DFT-HSE06 run on monoclinic HfO2 [P21/c], Al on Hf's site next to Ca on Hf's site finished: net spin moment at charge -3 = 0 μ_B